{"formula": "CsSnBr₃", "sg": "R3̄c, no. 167", "xc": "r2SCAN+D3(BJ)-ATM", "volume [Å³/atom]": 38.7}
{"formula": "V₄CN₃", "sg": "P2/m, no. 10", "xc": "r2SCAN+SOC", "density of states within about 0.2 eV of the Fermi level [states/eV per atom]": 0.518}
{"formula": "MgLuAu2Zn2", "sg": "P-3m1", "xc": "PET-OMat-S (machine-learned potential)", "elastic constant C44 [GPa]": 27.48, "Poisson's ratio (Hill average)": 0.329, "longitudinal speed of sound in a polycrystal [km/s]": 3.417, "transverse speed of sound in a polycrystal [km/s]": 1.725, "elastic Debye temperature [K]": 216.7}
{"formula": "Mg₆La₄AgAu", "sg": "Fmm2, no. 42", "xc": "DFT-PBEsol", "bulk modulus [GPa]": 42}
{"formula": "Ga2BNP2", "sg": "Cm", "xc": "DFT-HSE06", "lowest optical phonon at the zone centre (negative if imaginary) [cm⁻¹]": 133.5}
{"formula": "Pb₂Sb₂O₄IBr", "sg": "Pm, no. 6", "xc": "mBEEF", "energy of formation [eV/atom]": -1.29}
{"formula": "Al₄NAs₂P", "sg": "R3m, no. 160", "xc": "HSE12s", "volume [Å³/atom]": 18.8}
{"formula": "Ce₂TiAlO₆", "sg": "R3̄, no. 148", "xc": "HISS", "largest spin moment on one atom [μB]": 0.950}
{"formula": "BaSrCa₂Sb₂O", "sg": "I4mm, no. 107", "case": "(001) in-plane biaxial strain of -2.4%", "xc": "DFT-PBEsol", "energy relative to the unstrained cell [meV/atom]": 11.51, "mean in-plane stress, positive in tension [GPa]": -2.814}
{"formula": "VGa", "sg": "Cmcm, no. 63", "case": "constrained to the TaGa lattice", "xc": "DFT-HSE06", "remark": "without LO-TO splitting", "top optical phonon [cm-1]": 266}
{"formula": "SrFeGe", "sg": "P4/nmm, no. 129", "xc": "DFT-PBEsol", "remark": "not the ground state", "lowest optical phonon at the zone centre (negative if imaginary) [cm⁻¹]": 55.77}
{"formula": "AlVO₄", "sg": "Cmcm, no. 63", "xc": "DD-r2SCANH", "calculated smallest direct gap [eV]": 5.888}
{"formula": "VAu7", "sg": "Fm-3m", "xc": "r2SCAN+rVV10", "net moment [μB/atom]": 0.43}
{"formula": "BaCaAg2Zn2", "sg": "P-3m1", "xc": "optB88-vdW", "density of states within about 0.2 eV of the Fermi level [states/eV per atom]": 0.603}
{"formula": "Ag₄TeSe", "sg": "P4mm, no. 99", "xc": "DFT (LDA)", "calculated band gap [eV]": 0.00}
{"formula": "CoNi₂In₃", "sg": "P4/mmm, no. 123", "xc": "DFT (LDA)", "remark": "doubtful: it includes the strain energy of another functional's geometry", "energy of formation [eV/atom]": -0.07}